Simulation summary

crystal & symmetry & case & method & remark & ¹⁷⁷Hf principal hyperfine coupling constant (smallest in magnitude) [MHz] & ¹⁷⁷Hf HFC principal value A$_{ii}$ (second largest in magnitude) [MHz] & ¹⁷⁷Hf A-tensor eigenvalue of largest magnitude [MHz] \\
\hline
m-hafnium oxide & - & substitutional N impurity at the O site complexed with a substitutional Ta impurity at the Hf site, charge +1, spin 1/2, on the O site with 3 Hf at a mean 2.08 Å, about C1 symmetry, nucleus: Hf with 6 O at 2.05 to 2.24 Å and 1 N at 2.16 Å, 2.16 Å from the atom with the most spin & HSE06 & hardly checked against measurements for such a metal; this charge is never the stable one; the isotropic part lacks core polarization & -16.9 & -19.9 & -21.4 \\
HfZrO4 & Pc & Al on Zr's site next to Ta on Hf's site, polar orthorhombic phase, Hf and Zr in alternate (001) planes, charge -1, spin 1/2, about C1 symmetry, nucleus: Hf with 7 O at 2.04 to 2.25 Å, 3.49 Å from the atom with the most spin & HSE06 & hardly checked against measurements for such a metal; the isotropic part lacks core polarization & 16.9 & 17.6 & 18.6 \\